Al5NP3As(100) surface (Imm2, orthorhombic) (thickness t = 7.5 Å) was studied in PBEsol, where its electron affinity χ equals 4.2 eV.
Neutral sulfur on the tellurium site in a sheet of Ga2TeS (32-atom host supercell) was studied in HISS (remark: doubtful), where its electron affinity χ equals 3.9 eV.
In2AlAs2Sb(100) surface (I-4m2, tetragonal) (thickness t = 10.8 Å) was studied in PBEsol, where its electron affinity χ equals 4.2 eV.
Within r2SCAN, Tl4SSe(010) surface (C2/m, monoclinic) (thickness t = 4.4 Å) is found to have an electron affinity χ of 3.1 eV.